Simulation summary

monoclinic NaOH [No. 11], (010) slab, 11.8 Å thick / HSE06@PBE / calculated electronic band gap: 4.27 eV
rhombohedral GeSb₂SeTe₃ [No. 160], 2D slab, 1-layer slab / HSE (remark: doubtful: the step to a band edge, which was taken from another method's bands, may not hold here) / calculated electronic band gap: 0.40 eV
orthorhombic BaH₂, (010) slab, 6.2 Å thick / r²SCAN / calculated electronic band gap: 3.31 eV
AlBN2 [Cm], (010) surface, 6.7 Å film / GGA-PBEsol / calculated electronic band gap: 2.06 eV